First-principles data

Task: estimate the DFT-PBEsol result for a H_{O} center (site 3 of 3) in tetragonal Sr2SnO4 [P42/ncm, #138] (on 1 of 16 sublattice sites).
Answer: substitution energy 4.88 eV

Q: What does DFT (r2SCAN) give for Li substituting for Pd in Nb2Pd4InGa [Pmmm] (1 in 16)?
A: The substitution energy is 0.86 eV.

Q: What does DFT-PBEsol give for a Pt_{Rh} center (next to 3 Ge and 8 Zn) in hexagonal Rh2Zn4GeSi [P-6m2, #187] (on 1 of 8 sublattice sites)?
A: The substitution energy is 0.08 eV.

Q: What does DFT-PBEsol give for a Nb_{Ta} center in tetragonal TaRhNiZn [I-4m2, #119] (on 1 of 8 sublattice sites)?
A: The substitution energy is 0.13 eV.